Computed values

1. RbKCa2Sb2 (space group P4mm): TASK (remark: doubtful) direction-averaged hole mass mh (harmonic mean) 2.780 m0
2. Al2TeSBr2 (space group P-1): rVV10 direction-averaged hole mass mh (harmonic mean) 0.812 m0, polycrystalline shear modulus in the Voigt-Reuss-Hill approximation 8.54 GPa, Young's modulus E in the Hill approximation 21.93 GPa, highest zone-center phonon frequency of the computed cell 458.1 cm^-1, VRH Poisson's ratio 0.284
3. RbNa2LaI6 (space group R3): HLE17 (remark: doubtful) direction-averaged hole mass mh (harmonic mean) 6.203 m0
4. ZrTeH2 (space group R3m): TASK direction-averaged hole mass mh (harmonic mean) 0.279 m0
5. Hf2TiSiC4 (space group P3m1): HLE17 direction-averaged hole mass mh (harmonic mean) 3.190 m0
6. CsRbIn2I4 (space group C2): TASK direction-averaged hole mass mh (harmonic mean) 0.745 m0
7. RbSnSb (space group P3m1): PBEsol+D3 (remark: doubtful: the gap is so narrow that the bands may be inverted) direction-averaged hole mass mh (harmonic mean) 0.179 m0
8. LiZrPdGa (space group F-43m): mTASK direction-averaged hole mass mh (harmonic mean) 0.570 m0